Simulation summary

Crystal, Symmetry, System, Method, Result, experiment
Ta5CN4, R-3m, -, LAK, D(E) averaged from about 0.2 eV below to about 0.2 eV above EF 0.350 states/eV per atom, -
ordered Ga0.5Al0.5, R-3m, -, rSCAN, D(E) averaged from about 0.2 eV below to about 0.2 eV above EF 0.385 states/eV per atom; ⟨vF⟩ 14.82 10⁵ m/s, -
NbZr3Si4, Pmmm, on the lattice of NbTi3Si4, PBEsol, D(E) averaged from about 0.2 eV below to about 0.2 eV above EF 0.464 states/eV per atom, -
PdPtCo2O4, C2/m, +1.5% biaxial strain in the (100) plane, PBEsol, D(E) averaged from about 0.2 eV below to about 0.2 eV above EF 0.189 states/eV per atom; average in-plane stress (tensile positive) 5.863 GPa, -
SrRuO3, I4/mcm, -, PBE, D(E) averaged from about 0.2 eV below to about 0.2 eV above EF 0.453 states/eV per atom; spin polarisation in the vicinity of the Fermi level -31.84 %; maximum site-projected spin moment 1.270 μ_B, "SrRuO3 (perovskite, Pnma): ordered moment = 1.4 μB (for Ru, neutron diffraction)"
SiC, Cm, -, GFN1-xTB (tight binding), D(E) averaged from about 0.2 eV below to about 0.2 eV above EF 0.189 states/eV per atom, -
MgCu2S2Se, P3m1, -, optB88-vdW, D(E) averaged from about 0.2 eV below to about 0.2 eV above EF 0.707 states/eV per atom, -
AlB2-type lutetium diboride, -, under biaxial strain of -0.5% in the (0001) plane, PBEsol, D(E) averaged from about 0.2 eV below to about 0.2 eV above EF 0.292 states/eV per atom; ⟨vF⟩ 6.882 10⁵ m/s; E_strained − E_unstrained 0.901 meV/atom; average in-plane stress (tensile positive) -2.355 GPa, -